Simulation summary

* interstitial N at the coincidence interface of tetragonal MoSi2(110) with TiN(001), interfacial solute density of one atom per 1.06 nm², 6:12 surface cells in coincidence at 1.7°, TiN side strained by 2.7% and -3.8%: RPBE (remark: the same calculation in r2SCAN missed its lab check; an idealized interface, with no sites tried inside the TiN) Rice-Wang change in the work of separation per solute atom (negative if embrittling) (solute on the TiN fracture surface) 1.60 eV
* Co on an Al site at the Σ9 (221)[1-10] symmetric tilt grain boundary of CsCl-structured RuAl, 1 solute atom per 0.80 nm²: GGA-PBEsol (remark: not checked against measurements; the fracture surfaces are metastable) Rice-Wang change in the work of separation per solute atom (negative if embrittling) (solute left where the cleavage finds it) 0.41 eV
* Co substituting for Al at the coincidence interface of NiAl(110) with Ta-terminated WC-type TaN(0001), one solute atom per 1.51 nm², matched at 13:20 surface cells, rotated by 16.1°, TaN strained by 1.5% and -0.6%: GGA-PBEsol (remark: the same calculation in r2SCAN missed its lab check; an idealized interface, with no sites tried inside the TaN; the conductor would break within itself first) Rice-Wang change in the work of separation per solute atom (negative if embrittling) (solute on the TaN fracture surface) 2.17 eV
* interfacial W in the Cu(111)/N-TaN(0001) coincidence interface (N-terminated TaN, WC structure type), interfacial solute density of one atom per 0.66 nm², 4:3 surface cells in coincidence at 30°, TaN side strained by -0.6% and -0.6%: GGA-PBEsol (remark: the same calculation in r2SCAN missed its lab check; an idealized interface, with no sites tried inside the TaN; the two sides sheared, so it depends on the coverage; the fracture surfaces are metastable) Rice-Wang change in the work of separation per solute atom (negative if embrittling) (solute on the Cu fracture surface) 2.35 eV
* Sn at the bcc W Σ5 (310)[001] symmetric tilt GB, 1 solute atom per 0.79 nm²: RPBE (remark: only its sign in r2SCAN was checked against measurements) Rice-Wang change in the work of separation per solute atom (negative if embrittling) (solute at its most stable site on either fracture surface) -2.84 eV
* Si solute at the Σ9 (111)/(-1-15)[1-10] asymmetric tilt GB in fcc Cu, 1 solute atom per 1.00 nm²: r²SCAN (remark: only its sign was checked against measurements) Rice-Wang change in the work of separation per solute atom (negative if embrittling) (solute left where the cleavage finds it) -0.15 eV, change in the work of separation per area (solute left where the cleavage finds it) -0.02 J/m²
* Ir-site Si at the commensurate IrAl(110)/TaN(0001) heterointerface, with TaN in the WC structure type and Ta-terminated, interfacial solute density of one atom per 1.14 nm², 9:16 surface cells in coincidence at 5.9°, TaN side strained by -0.4% and -4.2%: r²SCAN (remark: this method missed its lab check; an idealized interface, with no sites tried inside the TaN; the host has moments that may be an artifact; the conductor would break within itself first) Rice-Wang change in the work of separation per solute atom (negative if embrittling) (solute on the TaN fracture surface) -1.01 eV, change in the work of separation per area (solute on the TaN fracture surface) -0.14 J/m²
* interfacial Ca in the Cu(111)/N-TiN(111) coincidence interface (N-terminated TiN), interfacial solute density of one atom per 0.66 nm², 4:3 surface cells in coincidence at 30°, TiN side strained by -2.4% and -2.4%: r²SCAN (remark: this method missed its lab check; an idealized interface, with no sites tried inside the TiN; may depend strongly on the coverage; the two sides sheared, so it depends on the coverage) Rice-Wang change in the work of separation per solute atom (negative if embrittling) (solute on the TiN fracture surface) -3.89 eV, change in the work of separation per area (solute on the TiN fracture surface) -0.94 J/m²
* Mn at the [001] Σ13 (510) symmetric tilt grain boundary in bcc Mo, 1 solute atom per 0.76 nm²: RPBE (remark: only its sign in r2SCAN was checked against measurements) Rice-Wang change in the work of separation per solute atom (negative if embrittling) (solute at its most stable site on either fracture surface) -0.52 eV
* C substituting for Si at the coincidence interface of tetragonal MoSi2(110) with O-terminated α-quartz SiO2(0001), one solute atom per 1.59 nm², matched at 9:7 surface cells, rotated by 19°, SiO2 strained by 4.4% and 4%: GGA-PBEsol (remark: the same calculation in r2SCAN missed its lab check; an idealized interface, with no sites tried inside the SiO2; the partner has distorted; the conductor would break within itself first; the fracture surfaces are metastable; the bare oxygen-rich face may have a lower form) Rice-Wang change in the work of separation per solute atom (negative if embrittling) (solute on the MoSi2 fracture surface) -1.65 eV
* Ag at the Mo(110)/Ti(0001) coincidence interface, A = 1.05 nm² per solute, coincidence lattice of 15:14 surface meshes, azimuthal rotation 0.4°, Ti strained by 1.4% and -0.6%: RPBE (remark: the same calculation in r2SCAN missed its lab check; an idealized interface, with no sites tried inside the Ti; the partner has distorted; a lower, rearranged form isn't counted; the host has moments that may be an artifact) Rice-Wang change in the work of separation per solute atom (negative if embrittling) (solute on the Mo fracture surface) -1.01 eV
* Ru substituting for Cu at the coincidence interface of Al-terminated θ-CuAl2(001) with Ta-terminated WC-type TaN(0001), one solute atom per 1.08 nm², matched at 3:15 surface cells, rotated by 15°, TaN strained by 0.1% and -3.7%: r²SCAN (remark: this method missed its lab check; an idealized interface, with no sites tried inside the TaN; the host has moments that may be an artifact; the conductor would break within itself first; the fracture surfaces are metastable) Rice-Wang change in the work of separation per solute atom (negative if embrittling) (solute on the CuAl2 fracture surface) -0.17 eV, change in the work of separation per area (solute on the CuAl2 fracture surface) -0.03 J/m²
* Hf at the coincidence interface of Mo(110) with Ti-terminated TiN(111), one solute atom per 0.98 nm², matched at 14:13 surface cells, rotated by 0.8°, TiN strained by 0.2% and -2.7%: GGA-PBEsol (remark: the same calculation in r2SCAN missed its lab check; an idealized interface, with no sites tried inside the TiN) Rice-Wang change in the work of separation per solute atom (negative if embrittling) (solute on the Mo fracture surface) -0.87 eV
* zirconium impurity at the CSL Σ5 (210)[001] symmetric tilt boundary in fcc rhodium, 1 solute atom per 0.81 nm²: r²SCAN (remark: only its sign was checked against measurements; the host has moments that may be an artifact) Rice-Wang change in the work of separation per solute atom (negative if embrittling) (solute at its most stable site on either fracture surface) 0.14 eV, change in the work of separation per area (solute at its most stable site on either fracture surface) 0.03 J/m²
* Ru on the Al sublattice at the Σ3 (112)[1-10] symmetric tilt GB of Cu3Au-structured Al₃Sc, 1 solute atom per 1.64 nm²: r²SCAN (remark: not checked against measurements; the host has moments that may be an artifact; the cut leaves faces that lie above the crystal's plain ones) Rice-Wang change in the work of separation per solute atom (negative if embrittling) (solute left where the cleavage finds it) 1.45 eV, change in the work of separation per area (solute left where the cleavage finds it) 0.14 J/m², free-surface segregation energy from a substitutional site in bulk Al3Sc (negative if bound) (solute left where the cleavage finds it) 1.24 eV
* Ni incorporated on the Ti sublattice where C54-type TiSi₂(001) coherently joins O-terminated low-quartz SiO₂(0001), interfacial area of 0.59 nm² per solute, 1:1 surface-cell matching, rotated 0.1°, strains of -2.9% and -3.4% applied to SiO₂, a the shortest and c the longest lattice axis: RPBE (remark: the same calculation in r2SCAN missed its lab check; an idealized interface, with no sites tried inside the SiO2; the conductor would break within itself first; the fracture surfaces are metastable; the bare oxygen-rich face may have a lower form) Rice-Wang change in the work of separation per solute atom (negative if embrittling) (solute on the TiSi2 fracture surface) -1.37 eV
* interstitial C at the (101) twin boundary in MnP-type NiSi, one solute atom per 1.01 nm²: r²SCAN (remark: not checked against measurements; the fracture surfaces are metastable; may depend strongly on the coverage) Rice-Wang change in the work of separation per solute atom (negative if embrittling) (solute at its most stable site on either fracture surface) -1.12 eV, change in the work of separation per area (solute at its most stable site on either fracture surface) -0.18 J/m², free-surface segregation energy from an interstitial site in bulk NiSi (negative if bound) (solute at its most stable site on either fracture surface) -2.57 eV
* C11b MoSi₂ with Cu substituted on Si sites at the (114)[1-10] symmetric tilt grain boundary, 1 solute atom per 0.81 nm²: GGA-PBEsol (remark: not checked against measurements; the fracture surfaces are metastable) Rice-Wang change in the work of separation per solute atom (negative if embrittling) (solute at its most stable site on either fracture surface) 0.63 eV
* Mg substituting for Co at the coincidence interface of Si-terminated CoSi2(111) with Ru(0001), one solute atom per 0.86 nm², matched at 7:13 surface cells, rotated by 5.2°, Ru strained by 2% and 2%: GGA-PBEsol (remark: the same calculation in r2SCAN missed its lab check; an idealized interface, with no sites tried inside the Ru; the conductor would break within itself first) Rice-Wang change in the work of separation per solute atom (negative if embrittling) (solute on the Ru fracture surface) -0.32 eV
* C11b WSi₂ with Sn substituted on Si sites at the (112)[1-10] symmetric tilt grain boundary, 1 solute atom per 0.82 nm²: GGA-PBEsol (remark: not checked against measurements) Rice-Wang change in the work of separation per solute atom (negative if embrittling) (solute at its most stable site on either fracture surface) -1.33 eV
* Ga segregant at the coincidence interface between Mo(110) and β-Si₃N₄(0001), interfacial solute density of one atom per 1.05 nm², 15:2 surface cells in coincidence at 19.5°, Si₃N₄ side strained by 3.6% and 1.5%: RPBE (remark: the same calculation in r2SCAN missed its lab check; an idealized interface, with no sites tried inside the Si3N4; the fracture surfaces are metastable; the parted face has a broken bond, near which the guest sits; includes a transfer of charge that parted faces wouldn't have) Rice-Wang change in the work of separation per solute atom (negative if embrittling) (solute on the Si3N4 fracture surface) -1.10 eV
* Cr at the Rh(111)/α-quartz SiO₂(0001) coincidence interface with O-terminated SiO₂, interfacial solute density of one atom per 0.81 nm², 13:4 surface cells in coincidence at 13.9°, SiO₂ side strained by -1.5% and -1.5%: r²SCAN (remark: this method missed its lab check; an idealized interface, with no sites tried inside the SiO2; the host has moments that may be an artifact; the fracture surfaces are metastable; the bare oxygen-rich face may have a lower form) Rice-Wang change in the work of separation per solute atom (negative if embrittling) (solute on the Rh fracture surface) 1.83 eV, change in the work of separation per area (solute on the Rh fracture surface) 0.36 J/m²
* molybdenum at the coincidence interface of rhodium (111) with silicon-terminated 3C-SiC(111), interfacial solute density of one atom per 0.75 nm², 4:3 surface cells in coincidence at 30°, SiC side strained by 0.7% and 0.7%: GGA-PBEsol (remark: the same calculation in r2SCAN missed its lab check; an idealized interface, with no sites tried inside the SiC; the conductor would break within itself first; includes a transfer of charge that parted faces wouldn't have) Rice-Wang change in the work of separation per solute atom (negative if embrittling) (solute on the SiC fracture surface) 2.38 eV
* Ru at the coherent interface of Cu(111) with two sheets of h-BN, one solute atom per 0.66 nm², matched at 1:1 surface cells, rotated by 0°, BN strained by 0.7% and 0.7%: RPBE+D4 (remark: the same calculation in r2SCAN missed its lab check; an idealized interface, with no sites tried inside the BN) Rice-Wang change in the work of separation per solute atom (negative if embrittling) (solute on the Cu fracture surface) 0.04 eV